First-principles data

formula & space group & theory & result \\
\hline
B$_{2}$Hf$_{2}$O$_{7}$ & P$\bar{1}$ & DFT (r2SCAN) & density 8.15 g/cm³; energy above competing phases 68 meV/atom; cohesive energy 7.27 eV/atom \\
Er$_{2}$SrTe$_{4}$ & P2/m & r2SCAN+rVV10 & density 6.21 g/cm³; energy above competing phases 21 meV/atom \\